Computed values

C6H6N2O4Se (Cc) by AK13 (remark: doubtful) → conduction-band effective mass 7.91 m_e
SrCrFeP2 (I-4m2) by r2SCAN meta-GGA → unit cell dimension a 3.773 angstrom, c-axis lattice parameter 12.27 angstrom, theoretical density 4.894 g/cm^3, average nearest-neighbor distance 2.474 angstrom